Simulation summary

Mg3Cd3SeTe5 in P3m1, v(Cd)^0 (site 2 of 3), 36-atom cell by rev-vdW-DF2 (remark: doubtful) → net spin moment of the cell 0.358 μB, largest spin moment on one atom 0.047 μB
MgZn2O3 in Cmc21, (110) surface, 9.7 Å film by r²SCAN → electron affinity 3.4 eV
Ge2SbGaTe4Se in P3m1, Bi(Sb), 1 in 4 by rVV10 → substitution energy -0.2 eV
Ag3Au in P-3m1 by LDA → density 13.38 g/cm³, mean distance to the nearest neighbour 2.825 Å, lattice constant a 2.837 Å, lattice constant c 9.269 Å, mean distance from Au to its 12 nearest neighbours 2.845 Å, mean distance from Ag to its 12 nearest neighbours 2.834 Å
In3Ga3As5Sb in P3m1, Sb(Ga)^0 (site 1 of 3), 48-atom cell, from the pure elements by r2SCAN+D4 (remark: doubtful: it includes the strain energy of another functional's geometry) → defect formation energy 1.8 eV
HfZrN2 (001) surface in I41/amd, 9.0 Å film by PET-OMAD-S (machine-learned potential) → surface energy 1.4 J/m2
Al2GaB3N3P3 in P31m, (10-10) surface, 9.6 Å film by GGA-PBE → theoretical band gap 1.6 eV
Ga3Al3P5As in P1, Pb(Al) (next to 2 As and 2 P), 1 in 6 by GGA-PBE → lattice constant a 3.970 Å, lattice constant b 6.840 Å, lattice constant c 10.49 Å, mean distance from the doped site to its 4 nearest neighbours 2.690 Å, change in volume per atom 3.532 %